RPBE ΔSCF on r²SCAN+rVV10 geometries gives a C atom (in C2H5Zn; bonded to 3 H and C) of the adsorbed product of the step ZnEt2 → ZnEt* + Et* on uncovered (111) face of palladium (θ = 0.95 nm⁻²) (remark: not checked against measurements; the product may have lower forms) a ΔBE (C 1s, adsorbate-free surface WF added) vs. C bonded to 3 H and C in DEZn gas of -1.27 eV. transition-state theory on r²SCAN+rVV10 predicts that one Cl2 molecule in Si28B6P4O75 glass (a borophosphosilicate with Si, B and P in the atomic proportions 14:3:2) (at one cell's bottleneck, in a ring of 8 Si, 1 B, 2 P and 11 O atoms, centred 1.82 Å from the nearest atom of the undisturbed glass, closest contact Cl to O 2.68 Å) (remark: not checked against measurements; the glass is a bond-switching model; uncertain by an order of magnitude or more; a real film may be far more permeable) has a common logarithm of that cell's permeation coefficient in mol/(m s Pa) for a dilute gas at 200 °C of -27.2, a common logarithm of that cell's permeation coefficient in mol/(m s Pa) for a dilute gas at 400 °C of -23.7 and a common logarithm of that cell's permeation coefficient in mol/(m s Pa) for a dilute gas at 900 °C of -20.1. RPBE//rev-vdW-DF2 gives the reaction AlH3(N(CH3)3)* → AlH2(N(CH3)3)* + H* on Al/Rh-terminated RhAl(110) precovered with 11.9 F per nm² (1.01 nm² cell) (remark: the layer has a lower arrangement that the search missed; the saddle has no imaginary mode on a rigid slab; the surface itself rearranges; counts from the reactant's rearranged layer; may include a further rebuilding of the surface; the saddle is mainly another motion than the bond's breaking; the clean surface's value is doubtful) a ΔEa,app (covered − clean), with gas-phase reference states of -0.64 eV. LAK on r²SCAN geometries gives an In atom (neighbours O at 2.10, 2.13, 2.15, 2.17 and 2.21 Å; nearest metal In at 3.20 Å; 4.49 Å from the defect) at an O vacancy with one H 2.9 Å away (charge 0; as H on metal; the missing O was bonded to 3 In; the metals nearest to the vacant site are In at 2.1 Å, In at 2.5 Å, In at 2.6 Å, Ga at 2.7 Å and Ga at 3.1 Å) in amorphous oxide with a metal composition of In:Ga:Zn = 2:1:3 (remark: not checked against measurements; a learned potential made the glass; the structure isn't a minimum in HSE06; it may ionize in a larger cell; the isotropic part lacks core polarization; this form is never the stable one in HSE06) an isotropic part of the ¹¹⁵In hyperfine tensor of 114 MHz, a principal ¹¹⁵In hyperfine coupling constant of least magnitude of 113 MHz, a middle eigenvalue of the In-115 hyperfine matrix (ordered by magnitude) of 114 MHz and a ¹¹⁵In A-tensor principal value (largest by absolute value) of 115 MHz. RPBE gives vacancy-assisted diffusion of substitutional Mg on Ni sites in Ni [Fm-3m, #225] (path: the lowest for long-range travel) a migration energy barrier of 1.12 eV. PBEsol predicts that polar orthorhombic (Pca21) HfO2 with In on 6.25% of the cation sites and compensating vacancies on 1.56% of the O sites (clamped to the polar phase's (111) plane at -2% biaxial strain, in its own lowest orientation, one quasi-random Hf30In2O63 cell) (remark: not checked against measurements) has a pseudocubic short-axis length of 5.002 Å, a length of the middle pseudocubic axis of 5.023 Å and a longest pseudocubic lattice parameter of 5.193 Å. r2SCAN predicts that InGaZnO4 (R3m) with Mn on 11.1% of the Ga sites (1.4×10²¹ cm⁻³) (crystal with Ga and Zn in separate layers, periodic array of neutral dopants, at the undoped r2SCAN lattice, no spin-orbit coupling) (remark: not checked against measurements; the valence band edge is ill-defined) has a majority-channel Mn d-level centroid in the conduction band, E − E_VBM of 2.43 eV, a lower edge of the majority-spin Mn d band in the conduction band relative to the VBM of 2.31 eV, a top of the spin-majority Mn d-derived band in the CB, measured from the VBM of 2.46 eV, a filling of the majority-spin Mn d level in the conduction band of 0.0 % and a manganese share of the majority-spin Mn d band in the conduction band of 60 %. HSE06 on r²SCAN geometries gives an In atom (bonded to 6 O at 2.10 to 2.39 Å) in amorphous In-Ga-Zn oxide (In:Ga:Zn = 5:1:3) (defect-free, quenched sample 6) (remark: such values missed their lab check, which had only other elements; a learned potential made the glass; the sign means little, as η is near 1) a C_Q(¹¹⁵In) of -189 MHz. rev-vdW-DF2 predicts that P at the coincidence interface of Cu(111) with two sheets of graphene (one solute in every 0.66 nm², 12:13 surface cells coincident, 16.1° twist, graphene lattice strained by -1.5% and -1.5%) (remark: the same calculation in r2SCAN missed its lab check; an idealized interface, with no sites tried inside the graphene) has a Rice-Wang strengthening potency per solute atom for solute remaining on graphene after fracture (negative for an embrittler) of 4.24 eV. HSE06 predicts that a W-for-Hf substitution adjacent to a Si-for-Hf substitution in baddeleyite-type HfO2 (charge 0, spin 1, about C1 symmetry, nucleus: Hf with 7 O at 2.03 to 2.30 Å, 3.32 Å from the atom with the most spin) (remark: hardly checked against measurements for such a metal; the isotropic part lacks core polarization) has an isotropic component of the ¹⁷⁷Hf hyperfine tensor of 9.83 MHz and a ¹⁷⁷Hf dipolar HFC A_dip (A∥ = A_iso + 2A_dip) of 0.32 MHz. HSE06 (partly with r²SCAN force constants) + T-matrix predicts that interstitial Fe in 4H-SiC [P63mc] (4H polytype, charge -2) (remark: not checked against measurements; the defect's scattering is probably a little low; a charged defect's resonance can depend on the cell's size; from a small supercell, whose images affect the defect strongly) has a lowest resonance frequency in phonon scattering from the phase shifts, including broad resonances of 7.2 THz. HSE06 predicts that C on O's site next to interstitial Na in α-quartz SiO2 [P3221] (in its lowest form at each charge) (remark: the supercell may bias an open shell's anisotropy; it may have changed its form; not checked against measurements) has a formation energy at +2% (001) biaxial strain relative to the unstrained crystal, q = 0 of -253 meV.